Simulation summary

crystal	symmetry	system	observed	functional	remark	result
ordered Hf₀.₂₅Zr₀.₇₅P	No. 221	As(P) (next to 2 Hf and 4 Zr), 1/16 substitution	-	HSE06	-	substitution energy 0.5 eV
Ni₃Cu₂Ga (100)	No. 65	11.0 Å slab	-	r2SCAN+rVV10	-	density of states within about 0.2 eV of the Fermi level 0.568 states/eV per atom
Ba₆AgN	No. 148	V(Ag)⁰, 32 atoms/cell	-	GAM	-	density of states within about 0.4 eV of the Fermi level 1.200 states/eV per atom
MgSnFeF₆ (100)	No. 5	7.9 Å slab	-	r2SCAN+rVV10	doubtful: it includes the strain energy of another functional's geometry	surface energy 0.5 J/m2
Cu₃Ru₃NbIr	No. 156	-	-	PBEsol	-	volume 13 Å³/atom
HfZrTi₂Se₈	-	nanosheet	-	r²SCAN	-	electron affinity 5.4 eV
YNi3Si2	P6/mmm	-	-	PBEsol	-	bulk modulus 167 GPa
LaCu₂Zn₁₀	No. 2	Oᵢ⁰, 26 atoms/cell	-	HSE03	-	density of states within about 0.4 eV of the Fermi level 0.277 states/eV per atom
BeCd₃S₂Te₂ (11-20)	No. 160	8.4 Å slab	-	HSE06	-	ionization energy 6.1 eV
MgHf2Ni4Al	P-3m1	(11-20) surface, 10.3 Å film	-	MACE-MPA-0 (machine-learned potential)	-	surface energy 1.7 J/m2
Hf3S4Se2	-	sheet	-	PBEsol	-	electron affinity 5.1 eV
CuBiSF2	Cmcm	(100) surface, 5.8 Å film	-	HSEsol	-	ionization energy 7.1 eV
Ba₂Pt₂Al (11-20)	No. 166	8.7 Å slab	-	HSE06	-	work function 2.4 eV
TiAgAl2	I-4m2	-	-	EAM (force field)	doubtful: it relaxed to a cell whose proportions differ from the given one's by over 8%	lowest optical phonon at the zone centre (negative if imaginary) 136.8 cm⁻¹
SiS2	P21/c	-	-	r²SCAN	-	mean electron mass 0.57 m_e
Sc₅AsSe₄ (100)	No. 71	5.7 Å slab	-	PET-OMAD-S (machine-learned potential)	-	surface energy 1.1 J/m2
ZrPd₆Ga	No. 123	V(Pd)⁰ (next to 8 Pd and 4 Zr), 32-atom host supercell, chemical potentials taken from the elemental phases	-	r²SCAN	-	defect formation energy 2.0 eV
ilmenite-type cadmium metastannate	-	-	band gap 3.07 eV (ilmenite)	M06-SX	-	theoretical widest gap near the Fermi level 3.196 eV; theoretical gap between filled and empty levels 3.196 eV
Ru₂Al₃ (101)	No. 139	12.0 Å slab	-	r²SCAN	-	density of states within about 0.2 eV of the Fermi level 0.342 states/eV per atom
NaFeP	P4/nmm	-	-	PBEsol+DMFT	-	largest lasting moment of a d shell in the paramagnet 0.207 μB; largest instantaneous moment of a d shell 1.712 μB; mass enhancement of the quasiparticles 1.373
CaRhSb₂	No. 129	-	-	r2SCAN+rVV10	doubtful	density of states within about 0.2 eV of the Fermi level 0.686 states/eV per atom
ordered In₀.₈₇₅Ga₀.₁₂₅P	No. 8	Ge(P) (site 5 of 8), 1/16 substitution	-	r²SCAN	-	substitution energy 1.6 eV
PtNi₆	No. 166	-	-	PET-OMat-S (machine-learned potential)	-	lowest optical phonon at the zone centre (negative if imaginary) 51.98 cm⁻¹
YPd6Cu6	C2/m	-	-	HSE06	-	density of states within about 0.4 eV of the Fermi level 0.234 states/eV per atom